Simulation summary

According to PBE+D4, a (112̄0)-oriented surface of Al₂PAs [R3m] (t_film = 7.9 Å) has a surface formation energy of 1.01 J/m^2. According to DFT-PBE, the (11-20) surface of CoCu [P-6m2] (6.1 Å film) (remark: doubtful: it includes the strain energy of another functional's geometry) has a surface formation energy of 2.44 J/m^2. At the EAM (force field) level, a (101̄0)-oriented surface of TiZr [P3̄m1] (t_film = 5.3 Å) shows a surface formation energy of 1.34 J/m^2. According to PET-OMAD-S (machine-learned potential), a (101̄0)-oriented surface of TiWC₂ [R3̄m] (t_film = 5.3 Å) has a surface formation energy of 3.49 J/m^2. According to DFT-PBE, a (110)-oriented surface of L21 SnMgNi₂ (t_film = 10.8 Å) (remark: doubtful: it includes the strain energy of another functional's geometry) has a surface formation energy of 0.95 J/m^2. At the PET-OMat-S (machine-learned potential) level, a (101̄0)-oriented surface of wurtzite cadmium selenide [P6₃mc] (t_film = 3.7 Å) shows a surface formation energy of 0.20 J/m^2. According to DFT-PBE, a (112̄0)-oriented surface of MoWN₂ [P3m1] (t_film = 7.3 Å) (remark: doubtful: it includes the strain energy of another functional's geometry) has a surface formation energy of 1.34 J/m^2. At the DFT-PBE level, the (10-10) surface of wurtzite GaN [P63mc] (11.2 Å film) shows a surface formation energy of 1.56 J/m^2. According to SevenNet-l3i5 (machine-learned potential), the (010) surface of WMoGeSi3 [Amm2] (6.8 Å film) has a surface formation energy of 1.56 J/m^2. At the PET-MAD-S 1.6 (machine-learned potential) level, a (110)-oriented surface of calcium hydride fluoride [F4̄3m] (t_film = 9.5 Å) shows a surface formation energy of 0.69 J/m^2. At the MACE-MPA-0 (machine-learned potential) level, a (110)-oriented surface of inverse Heusler RuMn₂Si (t_film = 8.1 Å) shows a surface formation energy of 2.04 J/m^2. At the rev-vdW-DF2 level, a (110)-oriented surface of Si₂CGe [I4̄2d] (t_film = 5.3 Å) (remark: doubtful: it includes the strain energy of another functional's geometry) shows a surface formation energy of 1.52 J/m^2.